- CsYCdCl6 [P312]: r2SCAN lowest optical phonon at the zone centre (negative if imaginary) 41.65 cm⁻¹, mean electronic relative permittivity 2.511, long-wavelength refractive index (mean over directions) 1.585, birefringence (extraordinary less ordinary index) -0.082
- γ-germanium nitride, pressure: 5 GPa: TM calculated smallest direct gap 2.377 eV
- MgCd2Se3 [Cmc21], -1% biaxial strain in the (001) plane: LDA calculated smallest direct gap 1.006 eV
- YZn$_{3}$Ga$_{4}$ [P4/mmm]: PBEsol bulk modulus 80 GPa
- Ta$_{2}$WRh [Fm$\bar{3}$m]: HSE06 (remark: without LO-TO splitting) highest zone-center phonon 198 cm-1
- ordered ScP$_{0.25}$As$_{0.75}$ [Cmmm], +3% [010] uniaxial strain: PBEsol lowest optical phonon at the zone centre (negative if imaginary) 110.3 cm⁻¹
- ScSnIO$_{6}$ [P312], under biaxial strain of +2.4% in the (0001) plane: HSE06 calculated smallest direct gap 2.162 eV
- MoPt3 [Pm-3m], on the lattice of CrPt3: LDA (remark: doubtful) lowest optical phonon at the zone centre (negative if imaginary) 124.6 cm⁻¹
- B2 PdAl, under biaxial strain of +2.4% in the (001) plane: r2SCAN+rVV10 (remark: doubtful: the k-mesh, or the interpolation on it, may be too coarse) energy relative to the unstrained cell 5.901 meV/atom, mean in-plane stress, positive in tension 3.860 GPa
- Cs2BaMnBr6 [P-3m1]: HSE06 calculated band gap 4.32 eV
- FeC$_{2}$N$_{2}$S$_{2}$ [P$\bar{1}$]: PBEsol+DMFT largest lasting moment of a d shell in the paramagnet 3.744 μB, largest instantaneous moment of a d shell 3.791 μB
- BVO$_{4}$ [I4$_{1}$/amd]: r2SCAN electron effective mass 4.07 m_e